Calculated properties

manganese on Al sites in the Al3Sc(111) / Ta-terminated WC-type TaN(0001) coincidence interface (Al-site substitutional solute 1.1 Å off the interface plane, 1 solute per 0.87 nm², 1:4 surface-cell ratio, 0° in-plane rotation, TaN under -1.6% and -1.6% strain) was studied in r2SCAN meta-GGA (remark: not checked against measurements; an idealized interface, with no sites tried inside the TaN), where its segregation energy from a substitutional site in bulk Al3Sc (negative if bound) equals 0.41 eV.

Within DFT (PBEsol), interfacial Cu replacing Sc in the CSL-matched Al3Sc(111)/AlN(000-1) interface with N-terminated wurtzite AlN (one solute atom per 1.16 nm², with AlN strained 3.2% and 3.2% to fit a 4:13 surface-cell match at 13.9° rotation) (remark: not checked against measurements; an idealized interface, with no sites tried inside the AlN) is found to have a segregation energy from a substitutional site in bulk Al3Sc (negative if bound) (most stable site) of -1.49 eV.